Calculated properties

At the PBE level, cubic aluminum nitride [F-43m] (+2% axial strain in the [001] direction) shows an elastic strain energy of 2.447 meV atom⁻¹ and an applied uniaxial stress (σ > 0 for tension) of 3.848 GPa.
According to PBEsol, Li2HgSn [F-43m] has an atomic volume of 19 Å³/atom.
At the PBE+D3(BJ) level, BiTaSe4 [P-6m2] shows an atomic volume of 24 Å³/atom.
At the PBE level, Hf2Zr2C3N [R-3m] (+2.4% biaxial strain in the (0001) plane) shows a computed Eg of 0.0 eV.
According to LDA, VCrTe4 [P2/m] has a magnetic moment per atom of 0.6 Bohr magnetons per atom.
At the r2SCAN level, VK3Si2O7 [Cmcm] shows a magnetic moment per atom of 0.2 Bohr magnetons per atom.
According to PBE, TlV9Ge2 [Pmmm] has a magnetic moment per atom of 0.0 Bohr magnetons per atom.
At the GFN1-xTB (tight binding) level, SnPb4Se5 [I4/mmm] shows a compression modulus of 98 GPa.